DFT results

Ti3Mo4 (I4/mmm) was studied in HSE06 hybrid DFT, where its atomic volume equals 15.9 Å3/atom.
Within DFT (PBEsol), Cu2HgSnS4 (I-42m) (-1.5% uniaxial strain along [100]) is found to have an atomic volume of 20.9 Å3/atom.
MnCoNi2 (C2/m) was studied in PET-OMat-S (machine-learned potential), where its atomic volume equals 11.3 Å3/atom.
Within rVV10, RuN3O3Cl (P6_3mc) is found to have an atomic volume of 17.4 Å3/atom.